Task: estimate the rev-vdW-DF2 result for solid Cr(thd)3 (molecular crystal, C2/c, Z = 4 per primitive cell, hypothetical packing taken from the Sc analogue, ordered model of a disordered structure).
Answer: average Cr-O bond distance 1.955 Å, shortest intermolecular carbon–hydrogen contact distance 2.71 Å, shortest intermolecular H···H distance 2.22 Å, shortest intermolecular C···C distance 3.41 Å and shortest intermolecular chromium–carbon contact distance 4.39 Å